First-principles data

| crystal | symmetry | case | functional | result |
|---|---|---|---|---|
| MgMn5O8 | I-4m2 | - | r2SCAN+U | energy above hull 2 meV/atom; density 4.55 g/cm³ |
| Ca2Ga2Se2S3 | P-3m1 | T = 300 K | r2SCAN+rVV10 | median free path (heat carriers) 54 nm; median speed (heat carriers) 2.4 km/s; median lifetime (heat carriers) 21 ps |
| Pt5PbSi | P4/mmm | electrons in the conduction band | HSE06+SOC | Seebeck coefficient at 600 K (doping 1e+18 per cm³) 1 μV/K; Seebeck coefficient at 600 K (doping 1e+19 per cm³) 0 μV/K; Seebeck coefficient at 600 K (doping 1e+20 per cm³) 0 μV/K; Seebeck coefficient at 600 K (doping 1e+21 per cm³) -8 μV/K |
| BaSrO2 | R-3m | - | r2SCAN | percent change of axes for 1 percent of volume (a) 0.35; percent change of axes for 1 percent of volume (c) 0.31 |
| ZnSc2O4 spinel | - | - | r2SCAN | isochoric specific heat at 298 K 0.614 J/(g K) |
| BaMnF5 | P212121 | - | r2SCAN+U | rms displacement at 298 K (F, a) 0.134 Å; rms displacement at 298 K (F, b) 0.126 Å; rms displacement at 298 K (F, c) 0.122 Å |
| Mo2TeSeS2 | P3m1 | at 600 K | r2SCAN+rVV10 | median speed (heat carriers along the worst direction) 1.4 km/s; median lifetime (heat carriers along the worst direction) 50 ps |
| Ba2TeSe2 | I4/mmm | - | HSE06+SOC | undoped Seebeck coefficient (900 K) -275 μV/K |